DFT results

Q: What does r²SCAN give for the calcium tin nitride CaSnN2 (R-3m)?
A: The volume is 13 Å³/atom.

Q: What does GGA-PBEsol give for the In-Al compound InAl8 (I4/mmm)?
A: The volume is 17 Å³/atom.

Task: estimate the r²SCAN result for the Ca-Tl-Al compound Ca3Tl4Al2 (C2/m).
Answer: volume 26 Å³/atom

Q: What does HSE06 give for CaTiSeO6 (P312)?
A: The volume is 12 Å³/atom.

Task: estimate the HSE06 result for the La-Rh compound LaRh (P21/m).
Answer: volume 24 Å³/atom

Q: What does GGA-PBEsol give for Cu3Sc2AlSiSe8 (P-4)?
A: The volume is 23 Å³/atom.

Task: estimate the LDA result for BiSbSe2Cl2 (Pm).
Answer: volume 27 Å³/atom

Task: estimate the GGA-PBEsol result for TaPt2Pd (Pmmn).
Answer: volume 15 Å³/atom